Within MACE-MPA-0 (machine-learned potential), a (100)-oriented surface of ordered GaAs0.2Sb0.8 (I-4, No. 82) (14.3 Å thick layer) is found to have a surface energy of 0.61 J/m².
Within DFT (PBE), the Be_Al defect (site 2 of 3) in Al3As7Ga4 (Cm, No. 8) (1/6 substitution) (remark: doubtful) is found to have a substitution energy of 1.14 eV.
Within DFT (PBEsol), a (010)-oriented surface of Al5As3PSb (Imm2, No. 44) (4.1 Å thick layer) is found to have an ionization potential of 4.98 eV.
Within DFT (PBEsol), a (100) film of Co4Fe2Ni (slab thickness of about 10 Å, surface indexed in the ordered cell) is found to have a lattice constant a of 2.483 Å, a lattice constant b of 6.046 Å, a mean distance to the nearest neighbour of 2.411 Å and a height between the outermost atoms of 9.038 Å.
A (100)-oriented surface of GaMn2Si (Pmn2_1, No. 31) (5.8 Å thick layer) was studied in DFT-LDA, where its calculated band gap equals 0.00 eV.
Within HSE06@PBE, a neutral Si-on-Ge antisite (site 5 of 9) in Ge9Si (Cm) (30-atom cell) is found to have a calculated widest gap near the Fermi level of 0.953 eV and a calculated gap between filled and empty levels of 0.953 eV.
A neutral Se-on-Mo antisite in TaMoS2Se2 (P3m1) (24-atom cell, from the pure elements) was studied in optB88-vdW (remark: doubtful: it includes the strain energy of another functional's geometry), where its formation energy equals 5.69 eV.
A sheet of GeS2 (P42/nmc) (4 layers) was studied in PBE+D3, where its electron affinity equals 4.57 eV.